r²SCAN predicts that an In atom (bonded to 4 O; 3.80 Å from the defect) at an O vacancy (charge +2; the missing O was bonded to 2 In, 1 Ga and 1 Zn; nearest metals Zn at 2.0 Å, In at 2.4 Å, Ga at 2.6 Å, In at 2.8 Å and Zn at 3.2 Å) in amorphous InGaZnO4 (cooled at 3 K/ps) (remark: not checked against measurements; a learned potential made the glass; without the cell's charged background, about 0.2 eV higher per unit of positive charge; with the core hole its sign may differ) has an initial-state In 1s binding-energy shift (relative to its element's mean in the defect-free film) of 0.97 eV and an initial-state In 1s binding-energy shift (relative to the same atom without the defect) of 0.18 eV.